{"formula": "InMnVF₆", "sg": "P312", "case": "-2.4% uniaxial strain parallel to [11-20]", "xc": "hybrid DFT (HSE06)", "magnetic moment per atom [μB per atom]": 0.78}
{"formula": "C₁₀H₁₂Br₂CuN₄O₂", "sg": "P-1", "case": "P = 4 GPa", "xc": "HSE06+D3(BJ)", "magnetic moment per atom [μB per atom]": 0.03}